When Pt5As [C2/m] is calculated with DFT (r2SCAN), the width of the hyperbolic frequency range is 0.00 eV and the mean imaginary part of the interband dielectric function from 800 to 2500 nm is 60.
When BiSbTe2 [P3m1] is calculated with r2SCAN+rVV10, the elastic stiffness C11 is 60.4 GPa, the elastic stiffness C12 is 23.6 GPa, the elastic stiffness C13 is 17.7 GPa, the elastic stiffness C33 is 35.0 GPa, the elastic stiffness C44 is 15.4 GPa and the elastic stiffness C14 is 1.3 GPa.
We ran DFT (r2SCAN) on intermetallic Sr2Pd5Ag12 [R-3m] and found that its imaginary part of the interband dielectric function at 3 eV is 8.3 and its imaginary part of the interband dielectric function at 5 eV is 3.5.
When Zr6CrSb2 [P-62m] is calculated with DFT (r2SCAN), the D(EF) is 0.73 per eV per atom.
We ran DFT (r2SCAN) on TaMnRuRh [F-43m] and found that its net spin moment is 1.23 μ_B/atom.
We ran r2SCAN + SOC on C10H10ClNO3 [P-1] and found that its hole-band spin splitting is 0.00 meV, its VB spin-splitting coefficient α is 0.00 eV Å, its spin splitting of the conduction band is 0.00 meV and its CB spin-splitting coefficient α is 0.00 eV Å.
We ran DFT (r2SCAN) on Rb3Li2RhF9 (rubidium lithium rhodium fluoride) [P-3m1] and found that its hull distance is 22 meV/atom, its cohesive energy is 3.93 eV atom⁻¹ and its mass per unit volume is 4.03 g/cc.
We ran DFT (r2SCAN) on La2Ga3Ge (lanthanum gallium germanide) [Pmm2] and found that its reflectance at a wavelength of 450 nm is 43 %, its reflectance at a wavelength of 550 nm is 43 %, its reflectance at a wavelength of 633 nm is 55 % and its reflectance at a wavelength of 650 nm is 58 %.
We ran DFT (r2SCAN) on Sr3Al2Ge2 (strontium aluminum germanide) [C2/m] and found that its imaginary part of the interband dielectric function at 3 eV is 12 and its imaginary part of the interband dielectric function at 5 eV is 5.5.
When the 121Sb Mössbauer spectrum of Ni5SnSb [P4/mmm] is calculated with DFT (r2SCAN), the δ(Sb) relative to InSb is 2.33 mm/s, the e²qQ for Sb is 1.68 mm/s, the electric field gradient (EFG) Vzz at antimony nuclei is -3.83 ×10²¹ V/m² and the Sb-site field-gradient asymmetry parameter is 0.00.
We ran DFT (r2SCAN) on intermetallic Y2MgHf [P4/mmm] and found that its reflectance at a wavelength of 450 nm is 56 %, its reflectance at a wavelength of 550 nm is 57 %, its reflectance at a wavelength of 633 nm is 56 % and its reflectance at a wavelength of 650 nm is 55 %.
We ran r2SCAN+rVV10 on Y5AuSb2 [Pnma] and found that its formation energy from the elements is -0.99 eV atom⁻¹.
When intermetallic Pt2CrAl [P4/mmm] is calculated with DFT (r2SCAN), the mean imaginary part of the interband dielectric function from 800 to 2500 nm is 45.
When ScPt2 [I41/amd] is calculated with DFT (r2SCAN), the unscreened plasma energy of the conduction electrons is 3.92 eV, the lowest of the three principal unscreened plasma energies is 2.64 eV, the lowest plasmon excitation energy is 12.16 eV, the solar absorptance of an opaque sample is 46 %, the luminous transmittance T_lum for a 10 nm thin film is 18 % and the width of the hyperbolic frequency range is 0.00 eV.
We ran DFT (r2SCAN) on Sr2Pd6Ge (strontium palladium germanide) [C2/m] and found that its compression modulus is 101 GPa.
When YPd3Au3 [R-3] is calculated with DFT (r2SCAN), the reflectance at a wavelength of 450 nm is 49 %, the reflectance at a wavelength of 550 nm is 55 %, the reflectance at a wavelength of 633 nm is 56 % and the reflectance at a wavelength of 650 nm is 57 %.